{"formula": "lanthanum nickel phosphide LaNi2P2", "sg": "I4/mmm, #139", "xc": "DFT-PBEsol", "formation energy from the elements [eV/atom]": -1.08}
{"formula": "Ba2WO3F4", "sg": "Cc", "xc": "DFT-r2SCAN", "calculated density [g/cm³]": 6.15, "energy relative to competing phases [meV per atom]": -21, "atomization energy per atom [eV/atom]": 5.86}
{"formula": "Al2GeSe", "sg": "P-4m2, #115", "case": "(112) slab", "xc": "r2SCAN+rVV10", "semilocal ionization energy [eV]": 5.13, "χ (semilocal DFT) [eV]": 4.24}
{"formula": "Ta-Pt compound Ta5Pt", "sg": "C2/m, #12", "xc": "DFT-r2SCAN", "remark": "−1.20 eV and −1.06 eV on other faces", "H adsorption energy (r2SCAN) [eV]": -0.973}
{"formula": "palladium telluride Pd7Te", "sg": "Fm-3m, #225", "case": "(110) slab", "xc": "DFT-r2SCAN", "surface energy [J/m^2]": 1.35}
{"formula": "BiIn3Te2", "sg": "I4/mmm", "case": "(001) surface", "xc": "DFT-r2SCAN", "surface energy [J/m^2]": 0.30}
{"formula": "Pd-Sn compound PdSn2", "sg": "Pnnm, #58", "xc": "DFT-r2SCAN", "magnetic moment per atom [Bohr magnetons per atom]": 0.00}
{"formula": "zincblende AlP", "sg": "F-43m, #216", "case": "vanadium on the Al site", "xc": "r2SCAN, against HSE06's band edges", "donor level below the CBM [eV]": 1.85, "acceptor level above the VBM [eV]": 2.23, "deepest defect transition level, from the nearer of the VBM and CBM [eV]": 0.44, "peak emission energy Eem of the defect [eV]": 1.64, "classical carrier capture barrier ΔEb [eV]": 3.33}
{"formula": "La3AlSe6", "sg": "Cmc21", "xc": "DFT-r2SCAN", "calculated density [g/cm³]": 5.15, "energy relative to competing phases [meV per atom]": 6, "atomization energy per atom [eV/atom]": 5.09}
{"formula": "MgSiAsP", "sg": "I2_12_12_1, #24", "case": "(013) slab", "xc": "r2SCAN+rVV10", "surface energy [J/m^2]": 0.98}
{"formula": "lead scandium sulfide PbSc2S4", "sg": "Pnma, #62", "case": "neutral vacant S site (Va_S), S-rich conditions", "xc": "DFT-r2SCAN", "formation enthalpy [eV]": 3.53}
{"formula": "cesium calcium telluride Cs6CaTe4", "sg": "P6_3mc, #186", "xc": "r2SCAN+rVV10", "formation energy from the elements [eV/atom]": -1.39}
{"formula": "GeSi2O6", "sg": "C2, #5", "xc": "the study of doping limits (r2SCAN, against HSE06's band edges)", "E_pin(p-type) − E_VBM [eV]": 0.75, "upper limit of the Fermi level under n-type doping, measured down from the CBM [eV]": 0.20}
{"formula": "Hf2ZrN4", "sg": "C2/m", "xc": "DFT-r2SCAN", "bulk elastic modulus [GPa]": 202}
{"formula": "GdMnAl4", "sg": "Pmma", "case": "(211) surface", "xc": "DFT-r2SCAN", "surface energy [J/m^2]": 1.31}
{"formula": "nickel molybdenum telluride NiMo6Te8", "sg": "P1, #1", "case": "(001) slab", "xc": "RPBE", "adsorption energy of atomic hydrogen at the GGA-RPBE level [eV]": 0.30}
{"formula": "yttrium molybdenum oxide Y3MoO6", "sg": "R-3, #148", "xc": "DFT-r2SCAN", "volume per atom [Å³ per atom]": 14.1}
{"formula": "calcium hafnium oxide CaHf15O31", "sg": "P1, #1", "case": "neutral vacant O site (Va_O)", "xc": "DFT-r2SCAN", "total magnetic moment difference (cell with one vacancy minus perfect cell) [μ_B]": 0.00}
{"formula": "hafnium titanium nitride HfTi2N4", "sg": "Cmcm, #63", "case": "(130) slab", "xc": "DFT-PBEsol", "vacuum work function [eV]": 4.30}
{"formula": "Y2In", "sg": "Pnma", "xc": "DFT-r2SCAN", "maximum atomic magnetic moment μ_max [μ_B]": 0.25, "magnetization [T]": 0.12, "spin polarization ratio at the Fermi energy (absolute value) [%]": 45, "lowest energy among non-FM spin configurations, referenced to FM [meV per magnetic atom]": 5}
{"formula": "potassium zirconium telluride K2ZrTe3", "sg": "P2_1/m, #11", "xc": "DFT-r2SCAN", "calculated density [g/cm³]": 4.31, "energy relative to competing phases [meV per atom]": -23, "atomization energy per atom [eV/atom]": 3.59}
{"formula": "Y-Ag compound Y2Ag", "sg": "I4/mmm, #139", "xc": "DFT-r2SCAN", "calculated density [g/cm³]": 5.80, "energy relative to competing phases [meV per atom]": 33, "atomization energy per atom [eV/atom]": 3.89, "DOS(EF) [per eV per atom]": 0.85}
{"formula": "corundum-type Ga2O3", "xc": "B3LYP", "calculated E_gap [eV]": 4.62, "experiment": "band gap = 5.1 eV (α, corundum)"}
{"formula": "FeSn2(CN)6", "sg": "P-3", "xc": "DFT-HSE06", "calculated direct band gap [eV]": 4.87, "calculated band-gap energy (incl. SOC) [eV]": 4.71}